| Compound | Symmetry | Case | Method | Result |
|---|---|---|---|---|
| TaMoS2Se2 | P3m1, no. 156 | Sb incorporated on the Se sublattice (site 1 of 4), 1/12 substitution | HSE06+D3(BJ) | average DOS within approximately ±0.4 eV of the Fermi level 0.434 states/eV per atom |
| CoNi2Ga6 | P-3m1 | neutral Co-on-Ni antisite, 36-atom cell | HSEsol | average DOS within approximately ±0.4 eV of the Fermi level 0.365 states/eV per atom |
| Mn7Fe | Fm-3m, no. 225 | - | GGA-PBEsol | average DOS within approximately ±0.4 eV of the Fermi level 1.404 states/eV per atom; spin polarization near the Fermi level -4.98 %; largest on-site spin moment 1.145 Bohr magnetons |
| Ti3MnRh2 | P4/mmm, no. 123 | Zr incorporated on the Ti sublattice (14-fold site), 1/12 substitution | r²SCAN | average DOS within approximately ±0.4 eV of the Fermi level 0.697 states/eV per atom |
| PdRh2PtAg2 | C2/m | - | HSE | average DOS within approximately ±0.4 eV of the Fermi level 0.743 states/eV per atom; ΔH_mix relative to RhPtAg (P2/m) and PdRhAg (P2/m) -8.613 meV per atom |
| CdZrBi | P4/nmm, no. 129 | - | vdW-DF-cx | average DOS within approximately ±0.4 eV of the Fermi level 0.501 states/eV per atom |
| RuRh5Pd2 | I4/mmm, no. 139 | neutral Rh-on-Pd antisite, 32-atom simulation cell | r2SCAN+D3(BJ) | average DOS within approximately ±0.4 eV of the Fermi level 1.232 states/eV per atom |
| Au2Cu8Ge | C2/m | - | GGA-PBEsol | average DOS within approximately ±0.4 eV of the Fermi level 0.319 states/eV per atom; Hill-averaged shear modulus GH 37.86 GPa; Young's modulus (Voigt–Reuss–Hill average) 104.7 GPa; Poisson's ratio (Voigt–Reuss–Hill average) 0.383; longitudinal sound velocity vl (polycrystalline) 4.258 km/s; transverse acoustic velocity vT in polycrystalline form 1.857 km/s |